Task: estimate the DFT-r2SCAN result for Al4AuErGe2 in R-3m.
Answer: shear modulus 56 GPa and Young's modulus 139 GPa

Q: What does DFT-r2SCAN give for dysprosium titanate in Fd-3m?
A: The shear modulus is 113 GPa and the Young's modulus is 287 GPa.

Q: What does DFT-r2SCAN give for Pt4Fe5 in I4/mmm?
A: The shear modulus is 64 GPa and the Young's modulus is 174 GPa.

Task: estimate the DFT-r2SCAN result for ordered Sr0.5Ca0.5Si2 in I-4m2.
Answer: shear modulus 43 GPa and Young's modulus 105 GPa

Task: estimate the DFT-r2SCAN result for RbLuMgS3 in Cmcm.
Answer: shear modulus 18 GPa and Young's modulus 45 GPa

Q: What does DFT-r2SCAN give for HoTaO4 in C2/c?
A: The shear modulus is 80 GPa and the Young's modulus is 207 GPa.

Q: What does DFT-r2SCAN give for In2CoLa5 in Pbam?
A: The shear modulus is 15 GPa and the Young's modulus is 40 GPa.

Q: What does r2SCAN+U give for FeCu3Na4O8 in P2/m?
A: The shear modulus is 53 GPa and the Young's modulus is 130 GPa.

Task: estimate the DFT-r2SCAN result for Ni5SnAs2 in Immm.
Answer: shear modulus 56 GPa and Young's modulus 151 GPa

Task: estimate the DFT-r2SCAN result for Al2Nb5C3 in R-3m.
Answer: shear modulus 135 GPa and Young's modulus 330 GPa

Q: What does DFT-r2SCAN give for ScIrO4 in P21/c?
A: The shear modulus is 74 GPa and the Young's modulus is 196 GPa.

Q: What does DFT-PBEsol give for LiRuIn2 in Fm-3m?
A: The shear modulus is 46 GPa and the Young's modulus is 122 GPa.

Task: estimate the r2SCAN+rVV10 result for stetindite (cerium(IV) silicate).
Answer: shear modulus 62 GPa and Young's modulus 167 GPa

Q: What does r2SCAN+rVV10 give for Sb4As3 in R-3m?
A: The shear modulus is 29 GPa and the Young's modulus is 70 GPa.

Task: estimate the DFT-r2SCAN result for LiFe2 in Fd-3m.
Answer: shear modulus 46 GPa and Young's modulus 116 GPa

Task: estimate the DFT-r2SCAN result for Ti2VPd in Fm-3m.
Answer: shear modulus 53 GPa and Young's modulus 140 GPa

Q: What does r2SCAN+rVV10 give for GaNi4Ge3 in Pmc21?
A: The shear modulus is 72 GPa and the Young's modulus is 187 GPa.

Q: What does DFT-PBEsol give for Zn2Cu9Sr in I41/amd?
A: The shear modulus is 43 GPa and the Young's modulus is 115 GPa.

Q: What does r2SCAN+U give for V2ScYO8 in I-4m2?
A: The shear modulus is 54 GPa and the Young's modulus is 145 GPa.

Task: estimate the r2SCAN+U result for iron phosphate in Imma.
Answer: shear modulus 62 GPa and Young's modulus 158 GPa

Task: estimate the DFT-r2SCAN result for ZrY2O5 in Pnma.
Answer: shear modulus 64 GPa and Young's modulus 165 GPa

Q: What does r2SCAN+U give for β-lanthanum scandium borate in R32?
A: The shear modulus is 47 GPa and the Young's modulus is 129 GPa.

Task: estimate the DFT-r2SCAN result for barium metatantalate in P-31m.
Answer: shear modulus 39 GPa and Young's modulus 104 GPa

Q: What does DFT-r2SCAN give for V3K3O8 in P-3m1?
A: The shear modulus is 37 GPa and the Young's modulus is 92 GPa.

Task: estimate the r2SCAN+U result for Mo2LaO6 in P21.
Answer: shear modulus 46 GPa and Young's modulus 124 GPa

Q: What does DFT-r2SCAN give for La3ZnSi3 in Cmcm?
A: The shear modulus is 32 GPa and the Young's modulus is 82 GPa.

Task: estimate the DFT-r2SCAN result for Fe5Co4 in I4/mmm.
Answer: shear modulus 110 GPa and Young's modulus 280 GPa

Q: What does DFT-r2SCAN give for CrIn3O6 in R-3?
A: The shear modulus is 72 GPa and the Young's modulus is 190 GPa.

Task: estimate the DFT-r2SCAN result for Bi2PdLi in P-3m1.
Answer: shear modulus 15 GPa and Young's modulus 41 GPa

Task: estimate the DFT-r2SCAN result for 1T-palladium diselenide.
Answer: shear modulus 24 GPa and Young's modulus 61 GPa

Task: estimate the r2SCAN+U result for Cr8Fe3MgO16 in P-4m2.
Answer: shear modulus 70 GPa and Young's modulus 187 GPa

Task: estimate the r2SCAN+rVV10 result for In3Se4 in R-3m.
Answer: shear modulus 20 GPa and Young's modulus 51 GPa